{"formula": "α-quartz SiO2(0001) with 9.7 geminal silanols per nm²", "case": "etch step (*O)SiF3 + H(g) → *O• + SiHF3(g) (H• breaking the last Si-O back bond, from the Si side; once the site has reacted with 1 HF), 1.44 nm² cell", "xc": "HSE06-D3(BJ)//r2SCAN+rVV10 with a ωB97M-V cluster correction", "remark": "not checked against measurements", "adsorption energy before reaction (negative if bound) [eV]": 0.01, "reaction energy (from the separated reactants to the separated products) [eV]": 2.12, "reaction energy (from the separated reactants to the adsorbed products, before desorption) [eV]": 1.71, "desorption energy of the gaseous product [eV]": 0.41}